DFT results

1. the gas-phase protolysis GeCl4 + CH3C(O)OH → GeCl3OC(CH3)(O) + HCl: ωB97X-D3(BJ) first reactant's reacting Ge–Cl bond length 2.11 Å, Ge–Cl Mayer bond order in the first reactant (reacting bond) 1.12, Hirshfeld stockholder charge of the first reactant's germanium atom 0.42 e, H–O bond length (reacting bond, second reactant) 0.97 Å, Mayer bond order of the reacting H-O bond in the second reactant 0.95
2. gas-phase conversion of GeCl$_{4}$ to GeCl$_{3}$OCH$_{2}$CH$_{3}$ via protonolysis by CH$_{3}$CH$_{2}$OH with release of HCl: ωB97X-D3(BJ) first reactant's reacting Ge–Cl bond length 2.11 Å, Ge–Cl Mayer bond order in the first reactant (reacting bond) 1.12, Hirshfeld stockholder charge of the first reactant's germanium atom 0.42 e, H–O bond length (reacting bond, second reactant) 0.96 Å, Mayer bond order of the reacting H-O bond in the second reactant 0.98
3. exit-channel complex of the gas-phase WCl$_{5}$ + GeH$_{4}$ → WHCl$_{4}$ + GeH$_{3}$Cl ligand exchange, spin doublet: ωB97X-D3(BJ) Ge-Cl bond distance (bond that forms during the reaction) 2.20 Å, Mayer bond order for the germanium–chlorine bond established in the course of the reaction 0.84